KAgF2 (R-3m)
functional: HSE06
calculated smallest direct gap: 5.276 eV

HfSiGe₂O₈ (Cmmm)
functional: r2SCAN0
calculated smallest direct gap: 5.494 eV